According to hybrid DFT (HSE06), AgMg2InS4 [Cm] (remark: or more) has a maximum effective mass of holes over all directions with the HSE06 hybrid functional of 50 m0.